{"compound": "reaction Ti(CH3)(Cp)* → Ti(CH3)* + (Cp)* on Si-terminated TiSi(210) (axes b < c < a)", "method": "RPBE//rev-vdW-DF2", "remark": "this method puts whole depositions too far uphill", "reaction energy (each species adsorbed separately) [eV]": 1.49}
{"compound": "formation of NH2* and HBr* from NH3* and Br* on Si-terminated MoSi2(10-11) (hexagonal phase)", "method": "r²SCAN+rVV10//rev-vdW-DF2", "remark": "not checked against measurements; the surface itself rearranges", "reaction energy (each species adsorbed separately) [eV]": 1.00}
{"compound": "amorphous WO3 with 4.1 OH per nm² (a model of tungsten's native oxide)", "system": "reaction [C4H9O3P]H* + MoCl5 → [C4H9O3P]MoCl4* + HCl at a full inhibitor layer of butylphosphonic acid (bound by BuPO3H2 + OH* → PC4H10O3* + H2O; 1.4 per nm²), 1.46 nm² cell", "method": "rev-vdW-DF2//r²SCAN+rVV10", "remark": "not checked against measurements; a chelated product may be lower; one patch of a glass that a learned potential made", "reaction energy (from the separated reactants to the separated products) [eV]": 0.47}
{"compound": "Si(001)-(2×1)-H surface with SB steps (unrebonded)", "system": "reaction SiH3(g) + H* → SiH4(g) (abstraction by a radical) at a surface Si atom at a step's edge, 4.73 nm² supercell", "method": "HSE06-D3(BJ)//r²SCAN+rVV10", "remark": "not checked against measurements", "reaction energy (from the separated reactants to the separated products) [eV]": -0.56, "reaction energy (from the separated reactants to the adsorbed products, before desorption) [eV]": -0.89, "desorption energy of the gaseous product [eV]": 0.33}
{"compound": "CH3N(CH)CH2CN(CH3)CH3(a) → CH3N(CH)CH2CN(CH2)CH3(a) + H(a) on the Co(0001) facet", "method": "RPBE//rev-vdW-DF2", "remark": "not checked against measurements", "reaction energy (each species adsorbed separately) [eV]": 0.20}
{"compound": "RuSi(110) (CsCl type, Ru/Si-terminated): cyclo[CH(SiCl2)CHCHCHCH]* → cyclo[CH(SiCl)CHCHCHCH]* + Cl*", "method": "optB88-vdW//rev-vdW-DF2", "remark": "not checked against measurements", "reaction energy (each species adsorbed separately) [eV]": 0.39}
{"compound": "TiN(100) (clean surface)", "system": "reaction [C5H7O2]* + HfCl4 → Cl* + [C5H7O2]HfCl3* at a full inhibitor layer of acetylacetone (enol) (bound by Hacac → C5H7O2* + ½ H2; 3.4 per nm²), less one molecule per cell,, surface cell area 1.78 nm²", "method": "optB88-vdW//r²SCAN+rVV10", "remark": "not checked against measurements; in the adsorbed product the ligand only bridges to the surface", "reaction energy (from the separated reactants to the adsorbed products) [eV]": -1.38}
{"compound": "clean Mo(110)", "system": "reaction MoCl5 → MoCl4* + Cl* at a full inhibitor layer of trimethoxy(propyl)silane (bound by Si(nPr)(OMe)3 → SiC5H13O2* + CH2O* + ½ H2; 2.0 per nm²), surface cell area 1.54 nm²", "method": "rev-vdW-DF2//r²SCAN+rVV10", "remark": "not checked against measurements; the inhibitors move aside, over an unknown barrier", "reaction energy (from the separated reactants to the adsorbed products) [eV]": -3.59}
{"compound": "surface dissociation step CH3CHCH2* + * → CH3CHCH* + H* on Al/Co-terminated CoAl(110)", "method": "r²SCAN+rVV10//rev-vdW-DF2", "remark": "not checked against measurements; the slab's lower magnetic state isn't used", "reaction energy (each species adsorbed separately) [eV]": -0.25}
{"compound": "SiBrI2* → SiI2* + Br* on the Si/Ti-terminated C54-TiSi2(131) surface (lattice parameters a < b < c)", "method": "rev-vdW-DF2", "remark": "not checked against measurements", "reaction energy (each species adsorbed separately) [eV]": -0.39}
{"compound": "amorphous SiO2 surface bearing 4.1 OH groups per nm²", "system": "reaction O-H* + BuCHCH2 → O-(BuCHCH2·H)* (BuCHCH2 = 1-hexene), surface cell area 1.45 nm²", "method": "ωB97M-V//r²SCAN+rVV10", "remark": "not checked against measurements; one patch of a glass that a learned potential made; the slab has a lower form", "reaction energy (from the separated reactants to the adsorbed products, with the surface annealed) [eV]": -1.20}
{"compound": "COH* dissociation into OH* and C* on the Al-terminated γ-TiAl(110) surface", "method": "RPBE//rev-vdW-DF2", "remark": "not checked against measurements", "reaction energy (each species adsorbed separately) [eV]": -1.43}
{"compound": "Co native oxide surface model: wurtzite CoO(0001), 5.7 OH/nm², all bridging", "system": "reaction HfCl4 → HfCl4* (between the inhibitors) at a full inhibitor layer of aniline (bound by aniline + OH* → C6H6N* + H2O; 3.6 per nm²), surface cell area 1.40 nm²", "method": "HSE06-D3(BJ)//r²SCAN+rVV10", "remark": "not checked against measurements", "reaction energy (from the separated reactants to the adsorbed products) [eV]": -2.67}
{"compound": "CH3CHC(O)CCHCHC + O → CH3CC(O)CCHCHC + OH reaction with all species adsorbed on Ir(111)", "method": "rev-vdW-DF2", "remark": "not checked against measurements", "reaction energy (each species adsorbed separately) [eV]": 0.17}
{"compound": "amorphous HfO2 surface bearing 6.7 OH groups per nm²", "system": "reaction O-H* + HfI4 → O-HfI3* + HI at a full inhibitor layer of butanethiol (bound by BuSH + OH* → C4H9S* + H2O; 3.3 per nm²), less one molecule per cell,, surface cell area 1.19 nm²", "method": "rev-vdW-DF2//r²SCAN+rVV10", "remark": "not checked against measurements; one patch of a glass that a learned potential made; the separated products may be too high", "reaction energy (from the separated reactants to the separated products) [eV]": -0.44}
{"compound": "OSiO(a) → SiO(a) + O(a) on the Rh(211) facet", "method": "optB88-vdW//rev-vdW-DF2", "remark": "not checked against measurements", "reaction energy (each species adsorbed separately) [eV]": 0.30}
{"compound": "bare Cu(111)", "system": "reaction AlMe3 → AlMe2* + Me* (AlMe3 = trimethylaluminium) at a full inhibitor layer of butanethiol (bound by BuSH → C4H9S* + ½ H2; 6.1 per nm²), less one molecule per cell,, 1.48 nm² cell", "method": "rev-vdW-DF2//r²SCAN+rVV10", "remark": "not checked against measurements", "reaction energy (from the separated reactants to the adsorbed products) [eV]": 0.09}
{"compound": "amorphous Si3N4 with 4.3 NH2 and 4.3 NH per nm²", "system": "reaction N-H* + MoCl5 → N-MoCl4* + HCl at a full inhibitor layer of benzotriazole (bound by benzotriazole + NH2* → C6H4N3* + NH3; 3.4 per nm²), 1.16 nm² cell", "method": "HSE06-D3(BJ)//r²SCAN+rVV10", "remark": "not checked against measurements; its edge-sharing tetrahedra may be unusually reactive; one patch of a glass that a learned potential made; other bonds change too; the slab has a lower form", "reaction energy (from the separated reactants to the separated products) [eV]": 0.59}
{"compound": "splitting of Al(CH2CHCH2)(N(CH3)2)* into Al(CH2CHCH2)* and N(CH3)2* on the Al/Rh termination of RhAl(110)", "method": "optB88-vdW//rev-vdW-DF2", "remark": "this method puts whole depositions too far uphill", "reaction energy (each species adsorbed separately) [eV]": 0.70}
{"compound": "reaction TiCl2* + H* → TiCl* + HCl* on Al-terminated Al3Ti(110)", "method": "rev-vdW-DF2", "remark": "this method puts whole depositions too far uphill", "reaction energy (each species adsorbed separately) [eV]": 1.96}
{"compound": "bare W(110)", "system": "reaction [C2H3O2]* + Ru(tmm)(CO)3 → [C2H3O2]Ru(tmm)(CO)2* + CO (Ru(tmm)(CO)3 = tricarbonyl(trimethylenemethane)ruthenium) at a full inhibitor layer of acetic acid (bound by AcOH → C2H3O2* + ½ H2; 7.4 per nm²), 1.48 nm² cell", "method": "rev-vdW-DF2//r²SCAN+rVV10", "remark": "not checked against measurements", "reaction energy (from the separated reactants to the adsorbed products) [eV]": 0.86, "reaction energy (from the separated reactants to the separated products) [eV]": 0.99}
{"compound": "amorphous Al2O3 with 7.2 OH per nm²", "system": "reaction O-H* + WCl5 → O-WCl4* + HCl at a full inhibitor layer of (dimethylamino)trimethylsilane (bound by SiMe3(NMe2) + H* → SiC3H9* + C2H7N; 2.7 per nm²), 1.11 nm² cell", "method": "optB88-vdW//r²SCAN+rVV10", "remark": "not checked against measurements; one patch of a glass that a learned potential made; the slab has a lower form", "reaction energy (from the separated reactants to the adsorbed products) [eV]": -0.08, "reaction energy (from the separated reactants to the separated products) [eV]": -0.34}
{"compound": "reaction cyclo[C(CH2CH3)CH(O)CHCHCHCH]* → PhEt* + O* on Ru(10-11)", "system": "PhEt: ethylbenzene", "method": "RPBE//rev-vdW-DF2", "remark": "not checked against measurements", "reaction energy (each species adsorbed separately) [eV]": -1.23}
{"compound": "otherwise clean Si(001)-2×1 with one Ge atom in the nearest top site of the same kind that isn't bonded to the site", "system": "reaction PH2* → PH* + H* (decomposition of an adsorbed fragment; the group's H moves to a surface Si atom that is two bonds from its site, and its P atom bonds to a surface Ge atom that is two bonds from its site) at the two atoms of one dimer (Si-PH2 and Si-H), 2.36 nm² supercell", "method": "rev-vdW-DF2//r²SCAN+rVV10", "remark": "not checked against measurements; a bare dimer is flat rather than buckled in some state", "reaction energy (to the product, at the best site found) [eV]": -0.54}